Simulation summary

## SnHgBaTe₄ (No. 23)
r²SCAN+rVV10 results
mean atomic volume: 37.2 Å³ per atom

## vacancy-ordered double perovskite cesium tin(IV) chloride
r²SCAN results
formation energy: -1.80 eV per atom